Task: estimate the r2SCAN+rVV10 result for C11H18O3 in P21.
Answer: NN H–O separation 0.98 Å, NN C–H separation 1.08 Å and NN C–O separation 1.22 Å

Task: estimate the r2SCAN result for strontium gold silicide (Sr2AuSi3) in Fmmm.
Answer: smallest silicon–silicon separation d_min 2.36 Å, NN Au–Si separation 2.46 Å, NN Sr–Si separation 3.31 Å and NN Sr–Au separation 3.36 Å

Q: What does r2SCAN give for Hf5Ru6Zn intermetallic in Immm?
A: The NN Hf–Ru separation is 2.68 Å and the NN Ru–Zn separation is 2.77 Å.

Q: What does r2SCAN give for sodium copper manganese selenide (NaCu3MnSe4) in P-43m?
A: The NN Mn–Se separation is 2.36 Å, the NN Cu–Se separation is 2.48 Å and the NN Na–Se separation is 2.69 Å.

Q: What does r2SCAN give for Sr2PtGa10 intermetallic in I4/mmm?
A: The smallest gallium–gallium separation d_min is 2.50 Å, the NN Pt–Ga separation is 2.59 Å and the NN Sr–Ga separation is 3.31 Å.

Q: What does r2SCAN give for ScZr3 intermetallic in Pmm2?
A: The NN Sc–Zr separation is 3.17 Å and the smallest zirconium–zirconium separation d_min is 3.17 Å.

Q: What does r2SCAN give for hexagonal Sm2O3 in P-3m1?
A: The NN Sm–O separation is 2.27 Å.

Task: estimate the r2SCAN result for YAg2ScSe4 in P2/m.
Answer: NN Sc–Se separation 2.75 Å, NN Y–Se separation 2.84 Å and NN Ag–Se separation 2.85 Å